Computed values

[hybrid DFT (HSE06)] wurtzite AlN (P63mc), vacancy of Al, charge -2, spin 1/2, about Cs symmetry, nucleus: Al with 4 N at 1.86 to 1.90 Å, 1.88 Å from the atom with the most spin (remark: the isotropic part lacks core polarization): ²⁷Al Fermi contact coupling A_iso = -25.9 MHz, ²⁷Al dipolar hyperfine coupling b (A∥ = a_iso + 2b) = 1.21 MHz
[PBEsol on HSE06 geometries] α-aluminum oxide, Hᵢ-Vac_O pair, charge 0, spin 1/2, about C1 symmetry, nucleus: Al with 1 H at 1.81 Å and 5 O at 1.85 to 2.04 Å, 3.6 Å from the atom with the most spin (remark: this charge is never the stable one; the isotropic part lacks core polarization): ²⁷Al Fermi contact coupling A_iso = 46.1 MHz, ²⁷Al dipolar hyperfine coupling b (A∥ = a_iso + 2b) = 3.39 MHz